1. PbCdSTe (R3m): GGA-PBE K<sub>0</sub> 42 GPa
2. cubic Rb<sub>3</sub>Bi, +1.5% uniaxial strain along [111], other dimensions held: GGA-PBE (remark: doubtful: the gap is so narrow that the bands may be crossed or inverted) theoretical min. direct gap 0.162 eV
3. MgZn7S6Se2 (P3m1): r²SCAN unit-cell edge length a 3.882 Å, lattice constant c 25.40 Å, mass per unit volume 4.169 g/cc, average nearest-neighbor distance 2.354 Å
4. GeZrO<sub>4</sub> (Pmn2<sub>1</sub>): r²SCAN theoretical bandgap energy 2.60 eV
5. TaNb<sub>2</sub>CN<sub>2</sub> (P-6m2): GGA-PBEsol unit-cell edge length a 2.962 Å, lattice constant c 8.560 Å, mass per unit volume 10.39 g/cc, average nearest-neighbor distance 2.211 Å
6. SnSiNSb (P3m1): rev-vdW-DF2 DOS within ~0.2 eV of E<sub>F</sub> 0.126 states/eV per atom
7. Ga<sub>3</sub>AlP<sub>2</sub>As<sub>2</sub> (Amm2): GGA-PBE volume 22.2 Å3/atom
8. Ag2NiSn (Fm-3m), on the lattice of Cu2NiSn: GGA-PBEsol average nearest-neighbor distance 2.588 Å, mean bond length between the Ag site and its 8 nearest neighbours 2.588 Å